| Formula | Symmetry | System | Functional | Remark | Surface energy [J/m2] |
|---|---|---|---|---|---|
| (112̄0) TaAlN₂ surface | P3m1 | 4.7 Å film | AM05 | doubtful: it includes the strain energy of another functional's geometry | 1.67 |